With GW (G₀W₀@PBE), we obtain for ordered Sn0.5Si0.5O2 (space group Cmmm, No. 65) ((001) in-plane biaxial strain of +2.4%) a calculated band-gap energy of 3.7 eV.